Calculated properties

Al2NP (space group P3m1, #156), neutral vacant nitrogen site (site 2 of 2), 32-atom simulation cell | PBEsol | computed gap between filled and empty levels 0.000 eV
Ge5Si (space group R32) | GFN1-xTB (tight binding) | computed gap between filled and empty levels 0.067 eV
HfTi3Si2C6 (space group P3m1, #156), tantalum substitutional on hafnium, 1 of 4 replaced | HSE06 | computed gap between filled and empty levels 0.000 eV | net spin moment of the cell 1 μB | largest spin moment on one atom 0.064 μB
weberite-type Ag2CoAlF7, neutral vacant silver site (4-fold site), 44-atom simulation cell | r2SCAN50 | computed gap between filled and empty levels 4.289 eV | net spin moment of the cell 13 μB | largest spin moment on one atom 3.562 μB
Ba2LaRuO6 (space group P-1, #2), bromine substitutional on oxygen (site 3 of 3), 1 of 18 replaced | HSE06 (remark: not the ground state) | computed gap between filled and empty levels 1.330 eV | net spin moment of the cell 8 μB | largest spin moment on one atom 1.878 μB
NaNpCO5 (space group Pmn2_1, #31), neutral vacant oxygen site (site 4 of 4), 32-atom simulation cell | r2SCANh | computed gap between filled and empty levels 3.080 eV | net spin moment of the cell 8 μB | largest spin moment on one atom 2.161 μB
Cs4HBr3 (space group Cmmm), Te substituting for Br (site 1 of 2), 16.7% Te | HSE06 (remark: doubtful) | computed gap between filled and empty levels 0.884 eV | largest spin moment on one atom 0.818 μB
InCdTiCl6 (space group P312, #149) | SCAN0 | computed gap between filled and empty levels 3.703 eV | largest spin moment on one atom 0.909 μB
pseudobrookite-type aluminum titanate, molybdenum substitutional on titanium, 1 of 6 replaced | HSE06 | computed gap between filled and empty levels 2.400 eV | net spin moment of the cell 2 μB
GaAl3B4N8 (space group Cm, #8), oxygen substitutional on nitrogen (site 3 of 8), 1 of 16 replaced | r2SCAN | computed gap between filled and empty levels 0.000 eV
Zn2SSe (space group Pm, #6), antimony substitutional on sulfur (site 1 of 3), 1 of 6 replaced | mBJ | computed gap between filled and empty levels 0.000 eV
Ga2Al4N3P3 (space group P3m1, #156), neutral vacant gallium site (3-fold site), 48-atom simulation cell | HSE06 (remark: doubtful: the moment doesn't fit the electron count, so bands are partly filled on this k-mesh) | computed gap between filled and empty levels 0.000 eV | net spin moment of the cell 2 μB | largest spin moment on one atom 0.470 μB